Computed values

[r2SCAN+rVV10] Cu2PtCl6 (space group R-3, rhombohedral): volume = 21 Å³ per atom
[r²SCAN] LaZrNi2Ge2 (10-11) (space group P-3m1, trigonal), terminated by half a layer of Zr over Ni: work function = 3.4 eV